DFT results

We ran r²SCAN+rVV10 on the etch step (*N)3Si(NH2) + HF(g) + H2O(g) → (*N)3SiF + H2O(g) + NH3(g) (HF replacing NH2, with H2O as the proton's relay) on β-Si$_3$N$_4$(10$\bar{1}$0) with 4.5 × 10¹⁴ NH$_2$/cm² and 4.5 × 10¹⁴ NH/cm² (1.32 nm² slab model) (remark: not checked against measurements; a proton is already shared or passed in the adsorbed state) and found that its co-adsorption energy of both molecules before reaction (negative if bound) is -1.79 eV. We ran ωB97X-D3(BJ) on the transition state of the gas-phase protolysis Nb((CH3)3CN)(N(CH3)2)3 + H2O2 → Nb((CH3)3CN)(N(CH3)2)2(OOH) + HN(CH3)2 (singlet path) and found that its Nb-N distance (breaking bond) is 2.17 Å, its Nb-N Mayer bond order (breaking bond) is 0.61, its H-O distance (breaking bond) is 1.26 Å, its H-O Mayer bond order (breaking bond) is 0.50, its Nb-O distance (forming bond) is 2.42 Å and its Nb-O Mayer bond order (forming bond) is 0.36.